Crystal  Symmetry  Case  Functional  Remark  Result
Si(100) 2×1 with both atoms of every dimer bearing one H  -  etch step (*Si)2(*SiH)Si(OH) + HF(g) → (*Si)2SiF(OH) + *SiH2 (HF breaking the Si-Si dimer bond), surface unit cell of 1.18 nm²  ωB97M-V//r2SCAN+rVV10  r2SCAN+rVV10 missed its lab check on barriers  activation energy from the adsorbed state 1.75 eV; saddle-point energy relative to the separated reactants 1.23 eV; reverse barrier 2.89 eV
amorphous gallium-zinc oxide (5:1 Ga:Zn)  -  O atom (bonded to 2 Ga and 1 Zn; 3.17 Å from the defect) at an O vacancy holding two H (charge +2; as one H on metal and a hydroxyl; the missing O was bonded to 2 Ga and 2 Zn; nearest metals Ga at 1.8 Å, Zn at 2.2 Å, Ga at 2.3 Å, Zn at 2.5 Å and Ga at 3.2 Å)  r2SCAN  not checked against measurements; a learned potential made the glass; without the cell's charged background, about 0.2 eV higher per unit of positive charge; with the core hole its sign may differ  initial-state ΔBE(O 1s) vs. the O mean in the defect-free film -0.18 eV; initial-state chemical shift of the O 1s XPS binding energy from the same atom's defect-free value 0.28 eV
ScAl7N8  Cm  Zn on Sc's site, an ordered alloy  HSE06  this charge state isn't settled  Zn–N nearest-neighbour bond length for charge +1 1.90 Å; distance of the Zn atom from the lattice site, charge +1 0.09 Å
splitting of chemisorbed HBr into bromine and hydrogen adatoms on Mo(110) pre-covered by bromine at 6.2 atoms/nm²  -  1.12 nm² surface supercell  r2SCAN+rVV10//rev-vdW-DF2  the same calculation in rev-vdW-DF2 missed its lab check on clean surfaces' barriers; the saddle is mainly another motion than the bond's breaking  activation barrier relative to the adsorbed reactant 0.06 eV; reverse activation barrier from the separately adsorbed products 2.49 eV
amorphous Si₃N₄ with surface densities of 4.3 NH₂ and 4.3 NH per nm²  -  MoCl5 adsorbed on a full inhibitor layer of benzoic acid (bound by PhCOOH + NH2* → C7H5O2* + NH3; 4.3 per nm²), 1.16 nm² surface unit cell  transition-state theory on rev-vdW-DF2//r2SCAN+rVV10  not checked against measurements; one patch of a glass that a learned potential made; the slab has a lower form; with estimated vibrations  log10(k_des/s⁻¹) for molecular desorption at 250 °C 12.2
gas-phase dissociative ionization e⁻ + HfMeF2 → HfMeF + F⁺ + 2 e⁻  -  -  r2SCAN-D4//ωB97X-D3(BJ)  not checked against measurements; the spin-orbit correction may lower a closed shell slightly too much  thermochemical reaction threshold ΔE(0 K) 24.54 eV
decomposition of the BO adsorbate to B and O adatoms on iridium (211)  -  -  harmonic transition-state theory on r2SCAN+rVV10//rev-vdW-DF2  the same calculation in rev-vdW-DF2 missed its lab check on barriers; the barrier may be too low, as DFT didn't follow the whole path  log10 of the rate constant of the forward reaction in s⁻¹ at 200 °C -3.7; log10 of the rate constant of the forward reaction in s⁻¹ at 300 °C -0.8; log10 of the rate constant of the forward reaction in s⁻¹ at 400 °C 1.1; log10 of the reverse rate constant in s⁻¹ at 300 °C, per site at unit coverages 0.3
Al(EtCp) adsorbed on Al/Ir-terminated IrAl(110)  -  -  rev-vdW-DF2  -  closest Al(ads)–Ir(surf) contact 2.49 Å; minimum Al-Al bond length between adsorbate and surface 2.91 Å; longest C-C bond length in the adsorbate 1.53 Å; longest Al–C bond in the adsorbed species 2.29 Å